First-principles data

We ran r2SCAN meta-GGA on a S-on-Te substitution in orthorhombic Cd₂HgSe₂Te (Imm2, no. 44) (substitution level 1/5) and found that its ΔE_sub is -0.32 eV.
When a Ga-on-vanadium substitution in dreyerite (BiVO₄) (substitution level 1/6) is calculated with DFT (PBEsol) (remark: doubtful: two programs disagree under PBEsol), the ΔE_sub is 6.11 eV.
When a P-on-C substitution (site 3 of 3) in rhombohedral Hf₄Ti₄C₅ (R3m, no. 160) (substitution level 1/10) is calculated with PET-MAD-S 1.6 (machine-learned potential), the ΔE_sub is -0.04 eV.
When a N-on-O substitution in cubic YCu₆O₈ (Fm-3m, no. 225) (substitution level 1/32) is calculated with r2SCAN meta-GGA, the ΔE_sub is 3.55 eV.
We ran r2SCAN meta-GGA on Au substituting for Pd in LuPdAs (P31m) (1 in 9) and found that its ΔE_sub is 1.19 eV.
We ran rVV10 on a Sb-on-Ta substitution in monoclinic TaCl₄ (C2/m, no. 12) (substitution level 1/12) and found that its ΔE_sub is 2.94 eV.
When a Zr-on-Sc substitution (5-fold site) in monoclinic Sc₈Ru₂Al (Cm, no. 8) (substitution level 1/24) is calculated with r2SCAN meta-GGA, the ΔE_sub is 0.49 eV.
We ran HSE06 hybrid DFT on a vanadium-on-Ti substitution (12-fold site) in tetragonal Ti₃B₂ (P4/mbm, no. 127) (substitution level 1/18) and found that its ΔE_sub is -0.43 eV.